HSE06+D3(BJ) predicts that Pt₅SSe₈Te in P3m1, #156 has a density of states within about 0.4 eV of the Fermi energy of 0.177 states/eV per atom.
DFT (LDA) predicts that As substituting for Te (site 5 of 5) in Ge2Sb4Se3Te5 in Cm (1 in 15) has a calculated maximum gap around the Fermi energy of 0.293 eV and a calculated HOMO-LUMO gap of 0.000 eV.
WC predicts that Ag on the Cd site (site 2 of 2) in Cd₂InAl₃O₈ in Cm, #8 (on 1 of 4 sublattice sites) has a net spin magnetisation per cell of 1 μB and a largest local magnetic moment (spin contribution) of 0.285 μB.
hybrid DFT (HSE06) predicts that the (11-20) facet of YPt₂Ga in P6₃/mmc, #194 (thickness t = 10.8 Å) (remark: doubtful: it includes the strain energy of another functional's geometry) has a surface energy per unit area of 1.41 J m⁻².
HSE03 predicts that a neutral missing Se atom in ordered ScSe₀.₅S₀.₅ in P6₃/mmc, #194 (32-site supercell) (remark: doubtful: the average over energy may be far from the value at the Fermi level itself, and can even change the other way) has a density of states within about 0.4 eV of the Fermi energy of 0.367 states/eV per atom.
DFT-PBEsol gives CaPdAg in Imma a Debye characteristic temperature from elastic data of 281.3 K.
MACE-MPA-0 (machine-learned potential) predicts that the (010) facet of Hf₃NbCN₂ in Imm2, #44 (thickness t = 11.3 Å) has a surface energy per unit area of 1.67 J m⁻².
MACE-MPA-0 (machine-learned potential) predicts that the (100) surface of TiMoVO6 in P42nm (4.7 Å film) has a surface energy per unit area of 0.83 J m⁻².
DFT (r2SCAN) predicts that the (110) surface of Fe3Co2Pt4Ni in Pmm2 (6.4 Å film) has a surface energy per unit area of 1.91 J m⁻².
PBE0@PBE gives the (11-20) facet of MgBeSe₂ in P3m1, #156 (thickness t = 11.6 Å) a VBM depth below vacuum of 6.75 eV.
r²SCAN+rVV10 gives the (11-20) facet of MnNiSn in P6₃/mmc, #194 (thickness t = 4.3 Å) a work function φ of 4.51 eV.
DFT (r2SCAN) gives the (111) surface of HoTl3 in Pm-3m (5.4 Å film) a work function φ of 3.48 eV.
DFT (r2SCAN) gives a neutral missing Fe atom (site 1 of 3) in ScFeAl in Amm2, #38 (36-site supercell) an avg. 1NN radial relaxation around the defect (+ outward, − inward) of 0.040 Å and a largest displacement magnitude among host-lattice atoms of 0.064 Å.
DFT (r2SCAN) gives Mn₃FeC₄ in Pmm2, #25 a B0 of 143 GPa.
PET-OMat-S (machine-learned potential) predicts that Nb₂Co₃Ag in Ama2, #40 has a formation energy per atom of 0.13 eV per atom.
DFT-PBEsol gives scheelite-type barium tungstate a G_Hill of 25.12 GPa, a VRH-averaged elastic modulus E of 66.54 GPa, an elastic stiffness constant C11 of 98.10 GPa, an elastic stiffness constant C12 of 59.65 GPa, an elastic stiffness constant C13 of 44.13 GPa and an elastic stiffness constant C33 of 83.16 GPa.
DFT (r2SCAN) gives Ga substituting for Ni in Mg4NiO5 in C2/m (1 in 5) a net spin magnetisation per cell of 7 μB and a largest local magnetic moment (spin contribution) of 1.541 μB.
PET-MAD-S 1.6 (machine-learned potential) gives V substituting for Ti in TiTa4Mo5 in P4/mmm (1 in 4) an energy of substitution of 0.01 eV.
hybrid DFT (HSE06) gives the (110) surface of Sr3Cu4Al2 in C2/m (8.0 Å film) a work function φ of 2.76 eV.
DFT (r2SCAN) predicts that the neutral H interstitial in InGaBP₃ in Cm, #8 (36-atom supercell, referenced to the pure elements) has a ΔEf of 0.61 eV.
LDA+SOC gives AlB2-type VB2 in P6/mmm a density of states within about 0.4 eV of the Fermi energy of 0.409 states/eV per atom.
DFT-PBEsol predicts that the (110) facet of Ca₂Ag in Pnma, #62 (thickness t = 3.5 Å) (remark: doubtful) has a density of states within about 0.2 eV of the Fermi energy of 0.794 states/eV per atom.
r²SCAN+D4 gives a neutral N vacancy (site 1 of 2) in Al4N3P in Cmc21 (48-atom cell, from the pure elements) (remark: doubtful: it includes the strain energy of another functional's geometry) a ΔEf of 4.54 eV.
GFN1-xTB (tight binding) predicts that CuAgZnBr₄ in P222, #16 (remark: doubtful: it relaxed to a cell whose proportions differ from the given one's by over 8%) has an average volume per atom of 29.6 A^3/atom.